DFT results

At the r2SCAN level, Zn2Sb2O7 (space group C2/m) shows a transverse speed of sound in a polycrystal of 2.241 km/s and an elastic Debye temperature of 309.8 K. According to r2SCAN, monoclinic nickel diphosphide (NiP2) (space group P21/c, #14) has a transverse speed of sound in a polycrystal of 4.132 km/s and an elastic Debye temperature of 566.6 K. According to rigid-ion Morse (force field), monoclinic Ba1 Ni1 O4 Sr2 (space group C2/c, #15) has a transverse speed of sound in a polycrystal of 2.356 km/s and an elastic Debye temperature of 304.9 K. At the PET-OMat-S (machine-learned potential) level, Rb4Li4Te3Se (space group I4mm) shows a transverse speed of sound in a polycrystal of 1.740 km/s and an elastic Debye temperature of 181.6 K. At the PET-OMat-S (machine-learned potential) level, orthorhombic ordered Hf1.5ZrTi0.5Sn (space group Fmmm, #69) shows a transverse speed of sound in a polycrystal of 1.726 km/s and an elastic Debye temperature of 208.6 K. At the PET-OMAD-S (machine-learned potential) level, triclinic Al6 As1 N2 P2 Sb1 (space group P1, #1) shows a transverse speed of sound in a polycrystal of 3.583 km/s and an elastic Debye temperature of 456.5 K. According to PBEsol, BaSr3Mg2As4 (space group Cm) has a transverse speed of sound in a polycrystal of 2.388 km/s and an elastic Debye temperature of 257.0 K. At the MACE-MPA-0 (machine-learned potential) level, monoclinic ordered Ba0.25Sr0.25Ca0.5S2 (space group P2, #3) shows a transverse speed of sound in a polycrystal of 2.058 km/s and an elastic Debye temperature of 232.8 K. At the MACE-MPA-0 (machine-learned potential) level, Al2Sn2Se3S (space group Fmm2) shows a transverse speed of sound in a polycrystal of 2.152 km/s and an elastic Debye temperature of 240.3 K. According to PBEsol, cubic P4 Sc3 Y1 (space group Pm-3m, #221) has a transverse speed of sound in a polycrystal of 4.145 km/s and an elastic Debye temperature of 511.2 K. According to PBEsol, hexagonal Co5 Mo1 (space group P-62m, #189) has a transverse speed of sound in a polycrystal of 3.631 km/s and an elastic Debye temperature of 544.6 K. At the PET-OMat-S (machine-learned potential) level, triclinic ordered HgAs1.25P0.75 (space group P1, #1) shows a transverse speed of sound in a polycrystal of 1.759 km/s and an elastic Debye temperature of 194.3 K.